Simulation summary

[GGA-PBEsol] rhombohedral Ti2SiO in No. 160: formation energy = -1.5 eV/atom
[WC] CdGaAsSe in R3m: formation energy = -0.4 eV/atom
[r²SCAN] MgCu2O3 in Pmmn: formation energy = -1.4 eV/atom
[r²SCAN] monoclinic Pt5Ge in No. 12: formation energy = -0.1 eV/atom
[LDA] tetragonal PtAg2In in No. 119 (remark: doubtful: it relaxed to a cell whose proportions differ from the given one's by over 8%): formation energy = -0.2 eV/atom
[PBEsol+D3(BJ)] rhombohedral Mg3ZnSe4 in No. 166 (remark: doubtful: it includes the strain energy of another functional's geometry): formation energy = -1.1 eV/atom
[LDA] trigonal Al2AsSb in No. 156: formation energy = -0.3 eV/atom
[optPBE-vdW] orthorhombic Ag2GeO3 in No. 19: formation energy = -1.0 eV/atom
[LDA] trigonal HfWS2Te2 in No. 156 (remark: doubtful: it includes the strain energy of another functional's geometry): formation energy = -0.7 eV/atom
[HSE] trigonal HfV3Si2C6 in No. 156: formation energy = 0.0 eV/atom
[RPA@r2SCAN] monoclinic Li3TaO4 in No. 12: formation energy = -2.6 eV/atom
[HSE] tetragonal Au3Al in No. 123: formation energy = -0.2 eV/atom
[BLYP] rhombohedral Mg2Pb3S3Se2 in No. 166: formation energy = -1.0 eV/atom
[PET-OMat-S (machine-learned potential)] trigonal ZrMoN2 in No. 149: formation energy = -0.9 eV/atom
[rev-vdW-DF2] SrAg2Sn2 in I4/mmm: formation energy = -0.3 eV/atom
[MS-PBEl] Sr2NiSi3 in Pmm2: formation energy = -0.4 eV/atom
[RPA@r2SCAN] monoclinic MoSeTe in No. 6: formation energy = -0.5 eV/atom
[MS2] hexagonal Zr3Ir2CuAl3 in No. 189 (remark: doubtful: it includes the strain energy of another functional's geometry): formation energy = -0.8 eV/atom
[GGA-PBEsol] A15 Ti3Au: formation energy = -0.4 eV/atom
[r²SCAN] orthorhombic Al4BSb5 in No. 44: formation energy = -0.1 eV/atom
[GGA-PBEsol] tetragonal MgCd4S5 in No. 119: formation energy = -0.8 eV/atom
[AM05] Cd3Hg3S2Se4 in P3m1: formation energy = -0.4 eV/atom
[LDA] chalcopyrite LiInS2 in No. 122 (remark: doubtful: it includes the strain energy of another functional's geometry): formation energy = -1.0 eV/atom
[GGA-PBEsol] trigonal ZrTiAs2 in No. 164: formation energy = -0.9 eV/atom